Calculated properties

H<sub>2</sub>Se-adsorbed α-quartz SiO<sub>2</sub> (0001) surface, 9.7 geminal silanol groups/nm² (coverage 0.70 × 10¹⁴ cm⁻², molecular state) was studied in RPBE-D3//r2SCAN+rVV10 (remark: the same calculation in r2SCAN+rVV10 missed its lab check), where its adsorption energy (negative if bound) equals -0.23 eV.